monoclinic HfO₂ in No. 14, C–Si defect pair (C(O)–Si(Hf)), q = +3, 3-coordinate O site, point group C1; HSE06 at r2SCAN's lattice; bond length C-O (the shortest at the defect): 1.328 Å; mean distance from Si to 2 O neighbours (for the defect's Si): 1.726 Å
low quartz (O₂Si), B–C defect pair (B(Si)–C(Si)), C1-symmetric defect with net charge 0; HSE06 at r2SCAN's lattice; bond length C-O (the shortest at the defect): 1.194 Å; mean distance from B to 3 O neighbours (for the defect's B): 1.363 Å
Mo(110)-(2×1) with 0.5 ML of O in threefold hollow sites, C atom (bonded to O and Ru, and to 3 Mo of the surface) of intact adsorbed tricarbonyl(1,3-cyclohexadiene)ruthenium, coverage = 0.89/nm2; r2SCAN+rVV10 (remark: at best metastable, as a reacted form is lower); bond length C-O: 1.32 Å; bond length C-Ru: 1.96 Å; shortest bond length C-Mo (to the surface): 2.24 Å; longest bond length C-Mo (to the surface): 2.34 Å; height above the adsorbate-free surface's top heavy atom: 0.4 Å
bare β-Si3N4(0001), C atom (bonded to O and 2 C) of intact adsorbed acetylacetone (enol), coverage 0.67 per nm²; r2SCAN+rVV10 (remark: the surface is metastable, as it has a lower form; at best metastable, as a reacted form is lower); bond length C-O: 1.28 Å; shortest bond length C-C: 1.45 Å; longest bond length C-C: 1.48 Å; height above the adsorbate-free surface's top heavy atom: 2.0 Å
adsorbate-free Ru(0001), C atom (bonded to O and 2 C, and to Ru of the surface) of intact adsorbed acetone, coverage = 0.99/nm2; r2SCAN+rVV10; bond length C-O: 1.40 Å; bond length C-C: 1.50 Å; bond length C-Ru (to the surface): 2.12 Å; height above the adsorbate-free surface's top heavy atom: 2.2 Å
bare CoSi2(111), ending in a Si-Co-Si trilayer, C atom (bonded to O and 2 C, and to Si of the surface) of intact adsorbed acetone, coverage 0.91 per nm²; r2SCAN+rVV10 (remark: a bond of the surface opens); bond length C-O: 1.46 Å; shortest bond length C-C: 1.51 Å; longest bond length C-C: 1.52 Å; bond length C-Si (to the surface): 1.95 Å; height above the adsorbate-free surface's top heavy atom: 2.3 Å